Simulation summary

CdPbBr2I2 (C2/m), [010], [001] shear strain component = +2.25% by N12 → theoretical Eg^dir 2.737 eV
SnSi3Ge6 (Cm), pressure: 2 GPa by DD-PBE0 → theoretical Eg^dir 0.912 eV
Bi2CaO4 (R-3m) by rVV10 → theoretical Eg^dir 2.475 eV
double perovskite La2MgGeO6, under uniaxial strain of +2% in the [11-20] direction by LDA → theoretical Eg^dir 3.887 eV